First-principles data

At the r2SCAN level, VMo2NbO8 in P2/m shows a volume of 10.9 Å³/atom.
According to HSE06, AuCu₂Mg in No. 119 has a density of states within about 0.2 eV of the Fermi level of 0.242 states/eV per atom and a mean Fermi velocity of 13.65 10⁵ m/s.
At the MACE-MPA-0+D3(BJ) (machine-learned potential) level, lithium hexahydridoplatinate(IV) in No. 225 (uniaxially strained by -2% along [110]) shows an energy relative to the unstrained cell of 0.676 meV/atom and a uniaxial stress, positive in tension of -1.371 GPa.
According to PBEsol, CaZrSeO₆ in No. 149 (+0.8% biaxial strain parallel to (11-20)) has a volume of 13.0 Å³/atom.
According to PBEsol, HfZr4N5 in I4/mmm (+1.2% biaxial strain in the (001) plane) has a density of states within about 0.2 eV of the Fermi level of 0.332 states/eV per atom, an energy relative to the unstrained cell of 6.282 meV/atom and a mean in-plane stress, positive in tension of 7.107 GPa.
At the PBEsol level, Ta₂W₅ in No. 12 (+1% biaxial strain parallel to (001)) shows a volume of 16.3 Å³/atom.
At the HSE06 level, Zr₃Hf₃GeSi₂ in No. 189 shows a density of states within about 0.2 eV of the Fermi level of 0.354 states/eV per atom.
At the PBEsol+DMFT level, TiVCr₂N₄ in No. 25 shows a largest lasting moment of a d shell in the paramagnet of 2.376 μB and a largest instantaneous moment of a d shell of 2.729 μB.